Simulation summary

| Crystal | Case | Theory | Remark | Transition level ε(+1/-1) measured down from the CBM [eV] |
|---|---|---|---|---|
| fluorine substituting for oxygen in amorphous InGaZnO4 generated with a cooling rate of 3 K/ps | O site, first coordination shell in the undefected structure: 3 In at 2.06, 2.09, 2.10 Å | HSE06 (relaxed in HSE06) | a learned potential made the glass; not checked against measurements; one site in one model | -0.27 |